Computed values

Crystal, Method, Remark, Result
Immm Nb3B4(001) on Pmc21 AlInN2(010) [wurtzite (10-10)], r2SCAN+rVV10, this method failed a lab check: work of separation, work of separation 3.10 J/m²
rhombohedral Ti₈C₅(0001) on top of hexagonal Ta₄AlC₃(0001), r2SCAN+rVV10, -, work of separation 5.80 J/m²; shortest distance across 2.20 Å; contact potential -0.18 eV
Pt(001) on LaAlO3(10−14) (rhombohedral perovskite structure), r2SCAN+rVV10, this method failed a lab check: a work of adhesion's change between two substrates, work of separation 1.63 J/m²; work of adhesion (at most twice the metal's surface energy) 1.63 J/m²; contact angle 110 degrees
film of Pt(111) on OsO₂(101), r2SCAN+rVV10, -, work of separation 2.09 J/m²; work of adhesion (at most twice the metal's surface energy) 2.09 J/m²; contact angle 90 degrees; spacing 1.86 Å
CsCl-type HoHg(110) on top of trigonal MgCl₂(0001), r2SCAN+rVV10, this method failed a lab check: work of separation, work of separation 0.22 J/m²
orthorhombic PdF₄(110) on top of tetragonal ZnSnP₂(101), r2SCAN+rVV10, -, work of separation 3.38 J/m²; shortest distance across 1.61 Å; interface dipole 3.60 eV
cubic PbS(100) on top of hexagonal MoSe₂(0001), r2SCAN+rVV10, -, work of separation 0.42 J/m²; shortest distance across 3.56 Å; interface dipole -0.18 eV
Fm-3m ZrN(100) on P4/nmm SnO(001), r2SCAN+rVV10, this method failed a lab check: work of separation, work of separation 0.69 J/m²
tetragonal ZnGeAs₂(110) on top of cubic ZnSe(110), r2SCAN+rVV10, -, work of separation 1.26 J/m²; shortest distance across 2.39 Å; interface dipole 0.00 eV
I-42m NiSi3P4(100) on Ia-3 Sc2O3(100), r2SCAN+rVV10, -, work of separation 1.55 J/m²; shortest distance across 1.64 Å; interface dipole 1.39 eV
RuAl(110) on Si2N2O(110) (sinoite structure), r2SCAN+rVV10, this method failed its lab check, work of separation 2.10 J/m²; work of adhesion (at most twice the metal's surface energy) 2.10 J/m²; contact angle 103 degrees
cubic NiAl(110) on top of rock-salt MgO(100), r2SCAN+rVV10, this method failed a lab check: work of separation, work of separation 0.68 J/m²
hexagonal BN(0001) on top of monoclinic B₄C(010), r2SCAN+rVV10, -, work of separation 0.26 J/m²; shortest distance across 3.01 Å; interface dipole -0.28 eV
P-3m1 Zr5Te6(10-10) on Pnma HfSi(001), r2SCAN+rVV10, -, work of separation 2.11 J/m²; shortest distance across 2.55 Å; contact potential 0.47 eV
tetragonal FePt(001) on top of cubic LiZn(100), r2SCAN+rVV10, -, work of separation 3.16 J/m²; shortest distance across 2.54 Å; contact potential 1.84 eV
cubic ZrN(100) on top of tetragonal Zn₃P₂(001), r2SCAN+rVV10, this method failed a lab check: work of separation, work of separation 1.16 J/m²